Simulation summary

We ran transition-state theory on optB88-vdW//r²SCAN+rVV10 (no better than guessing on published processes) on the initial uptake of tricarbonyl(cycloheptatriene)molybdenum after the inhibitor (dimethylamino)trimethylsilane (100 Pa; a layer with a one-molecule gap in each cell wherever it stays) on bare Mo(110) vs. amorphous Si3N4, NH2 and NH densities 4.3 and 4.3 nm⁻² (precursor pressure at the surface 10 Pa) (remark: r2SCAN+rVV10 missed its lab check on sticking probabilities; first steps on ideal surfaces, not a film's selectivity; one patch of a glass that a learned potential made; the slab has a lower form; this approach missed its lab check on selectivity; uptake on Mo(110) may be too high) and found that its log10 of the uptake selectivity for Mo(110) over Si3N4 (ratio of rates) at 150 °C is 12.3, its log10 of the uptake selectivity for Mo(110) over Si3N4 (ratio of rates) at 250 °C is 11.0 and its log10 of the uptake selectivity for Mo(110) over Si3N4 (ratio of rates) at 350 °C is 10.1.